Computed values

Ag1 Ba1 S1 Se2 Y1 [Cmcm], neutral Y_Ag, supercell size: 36 atoms, reference: pure elements; r²SCAN+D3(BJ) (remark: doubtful: it includes the strain energy of another functional's geometry); formation energy: -0.35 eV
ordered Cd0.5Hg0.25Zn0.25S [P1], neutral V_Cd (site 2 of 2), supercell size: 32 atoms, reference: pure elements; SevenNet-0 (machine-learned potential); formation energy: 3.14 eV
Ge1 Pt1 Te1 [Pca2_1], neutral V_Te, supercell size: 24 atoms, reference: pure elements; r²SCAN+SOC (remark: doubtful: it includes the strain energy of another functional's geometry); formation energy: 2.17 eV
Ni9 Sb2 Si1 [P4/mmm], neutral Sb_Si, supercell size: 48 atoms, reference: pure elements; DFT (PBEsol); formation energy: 1.55 eV
As1 Bi1 Te4 Tl2 [P2/m], neutral O_i, supercell size: 32 atoms, reference: pure elements; MACE-MPA-0 (machine-learned potential) (remark: doubtful: the cell's symmetry or starting geometry may have kept it from a lower structure); formation energy: -0.73 eV
Hf1 Pt4 Se9 Te1 [P3m1], neutral V_Pt (site 4 of 4), supercell size: 45 atoms, reference: pure elements; rev-vdW-DF2 (remark: doubtful: it includes the strain energy of another functional's geometry); formation energy: 3.02 eV
Cd1 Hg2 S2 Se1 [C2], neutral Cu_i, supercell size: 24 atoms, reference: pure elements; PET-MAD-S 1.6+D3(BJ) (machine-learned potential); formation energy: 0.75 eV
ordered W0.5Mo0.5Si2C3 [P3m1], neutral V_C (site 2 of 6), supercell size: 48 atoms, reference: pure elements; r²SCAN+SOC (remark: doubtful: it includes the strain energy of another functional's geometry); formation energy: 2.32 eV
Ca1 Cu1 S2 Sc1 Te1 [Cmcm], neutral V_Cu, supercell size: 36 atoms, reference: pure elements; r2SCAN meta-GGA; formation energy: 0.32 eV
triclinic CuB2SnO6 [P-1], neutral copper-on-boron antisite defect, 30-atom cell, from the pure elements; r²SCAN+rVV10 (remark: doubtful: it includes the strain energy of another functional's geometry); formation energy: 7.04 eV
Ca2 Ga4 Pd3 Pt1 [P-4m2], neutral Ca_Pd (5-fold site), supercell size: 30 atoms, reference: pure elements; PET-MAD-S 1.6 (machine-learned potential) (remark: doubtful: it relaxed to a cell whose proportions differ from the given one's by over 8%); formation energy: 2.29 eV
AsNbO4 [P-1], neutral Cu interstitial, 36-atom cell, from the pure elements; SOGGA (remark: doubtful: it includes the strain energy of another functional's geometry); formation energy: 1.94 eV